Computed values

We ran RPBE//r2SCAN+rVV10 on the etch step (*Si)2(*SiF)SiF + NH3(g) → (*Si)2(*SiF)Si(NH2) + HF(g) (NH3 replacing F) on (2×1)-reconstructed Si(100) surface with each dimer atom capped by a single F (1.18 nm² slab model) (remark: r2SCAN+rVV10 missed its lab check on barriers) and found that its barrier height ΔE‡ above the adsorbed pre-reaction complex is 0.78 eV, its TS energy relative to isolated reactants is 0.70 eV, its reverse activation barrier measured from an intermediate state is 0.47 eV and its overall Ea (max. rise from any state to a later one, incl. desorption) is 0.78 eV.
We ran RPBE//r2SCAN+rVV10 on the reaction O-H* + Si2H6 → O-SiH2(SiH3)* + H2 (first ligand exchange) on a-SiO2 at a surface coverage of 4.1 OH/nm² (lateral cell size 1.45 nm²) (remark: r2SCAN+rVV10 missed its lab check on barriers; one patch of a glass that a learned potential made) and found that its intrinsic activation energy (adsorbed state to transition state) is 1.83 eV, its TS energy relative to isolated reactants is 2.01 eV, its E(TS) − E(adsorbed products) is 2.25 eV and its overall Ea (max. rise from any state to a later state, incl. desorption) is 2.01 eV.